DFT results

Pb2ZrTiO6 (R3m), As_O center, at the 9b position, nearest neighbors 1 Zr, 1 Ti and 1 Pb, mean distance 2.19 Å by HSE06 (remark: an unsure finite-size correction; the host's gap is unsure; not checked against measurements) → (7+/5+) CTL above the VBM 1.19 eV, (7+/5+) CTL below the CBM 2.73 eV
wurtzite-type Ga0.67Sc0.33N(0001) capacitor with Si-terminated NiSi2(111) electrodes at zero bias, 8 cation monolayers, zigzag cation ordering, C1 (fluorite) NiSi2 electrodes strained to the film's in-plane lattice, abrupt single-domain by RPBE on r2SCAN+rVV10 geometries (remark: the same calculation in HSE06 missed its lab check) → electron SBH at the interface on the tail side of the polarization vector 1.63 eV, electron barrier height for polarization directed toward the interface 1.56 eV, hole Schottky barrier height with polarization pointing away from the interface 1.55 eV, hole barrier height for polarization directed toward the interface 1.62 eV
monoclinic ZrO2 (P21/c), Ti on Zr's site next to interstitial O, charge +1, spin 1/2, about C1 symmetry, nucleus: O with 1 O at 1.35 Å and 3 Zr at 2.20 to 2.78 Å, part of the defect and with the most spin by DD-PBE0 on HSE06 geometries (remark: the sign means little, as η is near 1) → ¹⁷O nuclear quadrupole coupling e²Qq/h 14.0 MHz
bixbyite In2O3 (Ia-3), Ir on In's site, charge +2, spin 1, on the In site with 6 O at a mean 2.18 Å, about Ci symmetry, nucleus: O with 4 In at 2.10 to 2.28 Å, 4.01 Å from the atom with the most spin, mean of 2 alike by HSE06 → p-projected spin magnetization within the atom's PAW sphere 0.023 electrons
additional N atom in a-W36Si14N50, single-cell value without ZPE, topmost saddle of the optimal percolation path, neighbors W (1.78 Å), W (1.95 Å), W (2.42 Å) by RPBE on rescaled r2SCAN geometries (remark: not checked against measurements; an unconverged hop may be higher; exchange with the host's own atoms wasn't searched, and may be easier; for H in metallic glasses such barriers are mostly above the measured ones; a learned potential made the glass) → Ea for permeation from N2(g) per atom 2.49 eV, activation energy for diffusion 3.71 eV
amorphous InGaZnO4 with 6.9 OH/nm², band of the Ga-O stretch of OH bonded to Ga (the higher in wavenumber of 2 such; one mode per cell) at the reacting site before the step O-H* + MoO2Cl2 → O-MoO2Cl* + HCl, 1.2 nm² surface cell by r2SCAN+rVV10 (remark: one small patch, and a learned potential made the glass) → bond length averaged over the stretching bonds 1.789 angstrom, bond-parallel Cartesian force constant k∥ between the two bonded atoms 19.8 eV/Å²
an O vacancy holding one H in amorphous In-Si oxide (In:Si = 5:1), charge +1, with H bonded to In at 1.88 Å, In at 2.06 Å, and 2.55 Å from the nearest O by r2SCAN (remark: a learned potential made the glass; this method's wavenumbers just missed their lab check) → top harmonic frequency among the H vibrations 1366 cm⁻¹, H Bader charge -0.45 e
intermediate state of parallel-stacked bilayer GaS midway between the AbbA BccB and AbbA CaaC configurations, under -2% biaxial strain, stacking listed bottom to top, anions in uppercase by LDA (remark: not checked against measurements) → E_rel (reference: AbbA BccB stacking) 11.55 meV per unit cell, perpendicular distance between facing atomic planes of neighbouring layers 3.173 angstrom
gas-phase silylation reaction ScBr3 + Si2Cl6 → Sc(SiCl3)Br2 + SiBrCl3 by ωB97M-V//ωB97X-D3(BJ) (remark: not checked against measurements; an atom bridges the metal and another atom in the product) → enthalpy change of the reaction at 298 K 58.5 kJ mol⁻¹, Gibbs free energy of reaction at 100 °C and 1 bar 51.2 kJ mol⁻¹, Gibbs free energy of reaction at 200 °C and 1 bar 48.8 kJ mol⁻¹, Gibbs free energy of reaction at 300 °C and 1 bar 46.3 kJ mol⁻¹, Gibbs free energy of reaction at 400 °C and 1 bar 43.8 kJ mol⁻¹
amorphous gallium-zinc oxide (1:5 Ga:Zn), Zn atom (bonded to 4 O at 1.96 to 2.03 Å), sample 5, generated by quenching, no defect introduced by r2SCAN (remark: such values missed their lab check; a learned potential made the glass) → ⁶⁷Zn C_Q 16.7 MHz, asymmetry parameter of the nuclear quadrupole interaction 0.23
gallium vacancy near the heterointerface of pseudomorphic Al0.5Ga0.5N grown on GaN(0001), depth 1.6 Å in GaN, interface 2 = N-polar (000-1) GaN meeting Al0.5Ga0.5N, 4 N nearest neighbours by HSE06 (remark: one site in one model; this method missed its lab check) → position of the vertical -1 → -2 level above the top of the valence band of GaN 2.42 eV, lattice relaxation energy following the vertical -1 → -2 transition 0.65 eV, position of the vertical -2 → -1 level above the top of the valence band of GaN 1.21 eV, lattice relaxation energy following the vertical -2 → -1 transition 0.56 eV, mass-weighted distortion ΔQ (-1/-2) 1.6 amu^½ Å
amorphous InGaZnO_x (In/Ga/Zn molar ratio 4/2/3), Zn atom (bonded to 4 O; 2.43 Å from the defect) at interstitial H (charge -1; as a hydroxyl; nearest metals Zn at 2.4 Å, In at 2.7 Å, In at 2.8 Å, In at 2.8 Å and Ga at 3.4 Å) by HSE06 on r2SCAN geometries (remark: such values missed their lab check; a learned potential made the glass; it may ionize in a larger cell; metals trap two of the electrons, and in HSE06 such forms are almost never as stable as charge +1; includes a lasting rearrangement of the glass) → ⁶⁷Zn C_Q 23.9 MHz
monoclinic HfO2 (P21/c), Sc on Hf's site next to interstitial Cu, net spin 0 μB at charge +2 and 1 μB at charge +1 by DD-r2SCAN → total mass-weighted distortion ΔQ (+2/+1) 1.95 amu^½ Å, maximum atomic displacement between charge states +2 and +1 0.11 angstrom
F segregated at the Σ5 (310)[001] symmetric tilt grain boundary in bcc Ta, lowest-energy site, one solute atom per 1.04 nm² by r2SCAN → minimum F-Ta distance from the solute 2.12 angstrom, Bader charge of the F solute -0.87 e, atomic volume of the F solute (Voronoi) 14.3 Å³
interstitial Re in amorphous Ru37Ta37N26, atom relaxed after insertion at the largest voids, unweighted mean over sites by PBEsol on r2SCAN geometries (remark: the same calculation in r2SCAN missed its lab check; a learned potential made the glass; single hops understate the barrier to diffusion) → Em of the easiest single hop 1.47 eV, E_sol at the saddle point of the easiest hop, referenced to bulk Re 2.90 eV
gaseous Cr(OAc)3, name: tris(acetato)chromium by B2GP-PLYP-D3(BJ)//ωB97X-D3(BJ) (remark: not checked against measurements) → ionization energy without geometry relaxation 9.37 eV, first adiabatic ionization energy 8.68 eV, electron affinity E(optimized neutral) − E(optimized anion) 1.56 eV, vertical electron detachment energy of the anion 3.50 eV